Simulation summary

phi-In$_{2}$Ag (I4/mcm), Cu dopant on an Ag site (CuAg), substituted fraction x = 1/8
functional: HSEsol
density of states within about 0.4 eV of the Fermi level: 0.320 states/eV per atom

tetragonal InCu$_{2}$Sc$_{2}$ (P4/mbm), Ni dopant on a Cu site (NiCu), substituted fraction x = 1/12
functional: AM05
density of states within about 0.4 eV of the Fermi level: 0.695 states/eV per atom

Mo3Si4 (I4/mmm), neutral Mo vacancy (10-fold site), 35-atom cell
functional: r2SCAN+SOC
density of states within about 0.4 eV of the Fermi level: 0.290 states/eV per atom

tetragonal Ga$_{4}$InAg$_{3}$Sr$_{2}$ (P$\bar{4}$m2), neutral Ag vacancy (VAg) (5-fold site), 30-atom host supercell
functional: PBEsol
density of states within about 0.4 eV of the Fermi level: 0.480 states/eV per atom

TaNbVC2 (R3m), B substituting for C (next to 3 Ta and 3 V), 1 in 14
functional: r2SCAN+SOC
density of states within about 0.4 eV of the Fermi level: 0.393 states/eV per atom

tetragonal AlPdCaSi$_{2}$ (I$\bar{4}$m2)
functional: TM
density of states within about 0.4 eV of the Fermi level: 0.215 states/eV per atom

hexagonal Cu$_{2}$NiLa (P6$_{3}$/mmc)
functional: optPBE-vdW
density of states within about 0.4 eV of the Fermi level: 0.747 states/eV per atom
shear modulus (Hill average): 20.97 GPa
Young's modulus (Hill average): 57.97 GPa
elastic constant C11: 123.3 GPa
elastic constant C12: 85.79 GPa
elastic constant C13: 51.90 GPa

Ni3Sn (I4/mmm)
functional: r2SCAN
density of states within about 0.4 eV of the Fermi level: 0.917 states/eV per atom

HfIrGe (Pnma), neutral Ir vacancy, 24-atom cell
functional: HSE06
density of states within about 0.4 eV of the Fermi level: 0.386 states/eV per atom

Ca2Mg3Zn (R-3m)
functional: PBEsol+U
density of states within about 0.4 eV of the Fermi level: 0.661 states/eV per atom

trigonal ZnPd$_{6}$La$_{2}$ (P$\bar{3}$m1), neutral B in an interstitial position (B$_\text{i}$), 27-atom host supercell
functional: r2SCAN
density of states within about 0.4 eV of the Fermi level: 0.303 states/eV per atom

Ta5MoN6 (P-6), neutral Mo-on-Ta antisite (site 3 of 4), 36-atom cell
functional: HSE06
density of states within about 0.4 eV of the Fermi level: 0.255 states/eV per atom

tetragonal BiAgPd$_{6}$ (P4/mmm), neutral Bi vacancy (VBi), 32-atom host supercell
functional: r2SCAN+SOC
density of states within about 0.4 eV of the Fermi level: 0.858 states/eV per atom

tetragonal Ag$_{2}$PO$_{4}$ (I4/mmm), neutral H in an interstitial position (H$_\text{i}$), 28-atom host supercell
functional: HSE06
density of states within about 0.4 eV of the Fermi level: 0.213 states/eV per atom

hexagonal Co$_{3}$U$_{2}$Si (P6$_{3}$/mmc)
functional: PBEsol
density of states within about 0.4 eV of the Fermi level: 1.571 states/eV per atom
spin polarisation near the Fermi level: 3.05 %
largest spin moment on one atom: 0.109 μB

monoclinic Cu$_{2}$GeTe$_{3}$ (Cm), Pt dopant on a Cu site (PtCu), substituted fraction x = 1/10
functional: r2SCAN
density of states within about 0.4 eV of the Fermi level: 0.258 states/eV per atom